Calculations on HfAs2Se2 (P-3m1) with r²SCAN+D4 yield a crystal density of 6.35 g/cm3, an E_compound − E_competing phases of 12 meV per atom and an electronic DOS g(EF) of 0.10 per eV per atom. With DFT (r2SCAN), we obtain for CaZnAl (Pnma) a crystal density of 3.42 g/cm3, an E_compound − E_competing phases of 1 meV per atom, a cohesive energy of 2.72 eV per atom and an electronic DOS g(EF) of 0.46 per eV per atom. With r²SCAN+rVV10, we obtain for Na2BeI4 (Fd-3m) a crystal density of 4.12 g/cm3, an E_compound − E_competing phases of 58 meV per atom and a cohesive energy of 2.77 eV per atom. When CsCaCl3 (Pm-3m) is measured, the density is 2.9 g/cm³. With r²SCAN+rVV10, we obtain for cubic perovskite CsCaCl3 (Pm-3m) a crystal density of 3.00 g/cm3, an E_compound − E_competing phases of -19 meV per atom and a cohesive energy of 4.08 eV per atom. Calculations on RbNaSiO3 (P21) with DFT (r2SCAN) yield a crystal density of 3.50 g/cm3, an E_compound − E_competing phases of 17 meV per atom and a cohesive energy of 5.01 eV per atom. With r²SCAN+rVV10, we obtain for Cs3CdI4Cl (I4/mcm) a crystal density of 4.42 g/cm3, an E_compound − E_competing phases of 42 meV per atom and a cohesive energy of 2.74 eV per atom. With DFT (r2SCAN), we obtain for YbPdH3 (Pm-3m) a crystal density of 9.32 g/cm3, an E_compound − E_competing phases of 12 meV per atom, a cohesive energy of 3.19 eV per atom and an electronic DOS g(EF) of 0.26 per eV per atom. With r²SCAN+rVV10, we obtain for K3TaSe2S2 (Fmm2) a crystal density of 3.59 g/cm3, an E_compound − E_competing phases of 8 meV per atom and a cohesive energy of 4.22 eV per atom. With DFT (r2SCAN), we obtain for RbInMo2O8 (rubidium indium molybdate) (P-3) a crystal density of 3.88 g/cm3, an E_compound − E_competing phases of 7 meV per atom and a cohesive energy of 5.23 eV per atom. As measured, Cu2GeSe3 (Imm2) has a density of 5.57 g/cm³. Calculations on orthorhombic Cu2GeSe3 (Imm2) with r²SCAN+rVV10 yield a crystal density of 5.68 g/cm3, an E_compound − E_competing phases of 13 meV per atom, a cohesive energy of 3.69 eV per atom and an electronic DOS g(EF) of 0.11 per eV per atom. With rev-vdW-DF2, we obtain for SnAs2S (Pmn2_1) a crystal density of 5.24 g/cm3. Experiment gives Na2GeO3 (Cmc21) a density of 3.31 g/cm³ (orthorhombic). Calculations on Na2GeO3 (Cmc21) with DFT (r2SCAN) yield a crystal density of 3.35 g/cm3, an E_compound − E_competing phases of -60 meV per atom and a cohesive energy of 4.37 eV per atom. With DFT-PBEsol, we obtain for ScTiSi (P4/nmm) a crystal density of 3.80 g/cm3 and an electronic DOS g(EF) of 0.83 per eV per atom. With r²SCAN+rVV10, we obtain for Ba2CaSb2 (P-3m1) a crystal density of 4.57 g/cm3, an E_compound − E_competing phases of 125 meV per atom and a cohesive energy of 3.62 eV per atom. When SnSe2 (P-3m1) is measured, the density is 6.01 g/cm³ (trigonal) and the cohesive energy is 3.03 eV per atom (heats of formation). With r²SCAN+rVV10, we obtain for 1T-SnSe2 (P-3m1) a crystal density of 5.82 g/cm3, an E_compound − E_competing phases of -67 meV per atom and a cohesive energy of 3.40 eV per atom. With DFT-PBEsol, we obtain for Y3V2N6 (I4/mmm) a crystal density of 5.72 g/cm3 and an electronic DOS g(EF) of 0.22 per eV per atom.